At the DFT (LDA) level, rock-salt SiC [Fm-3m] (remark: doubtful: it includes the strain energy of another functional's geometry) shows an energy relative to the P3m1 structure of -36.16 meV/atom.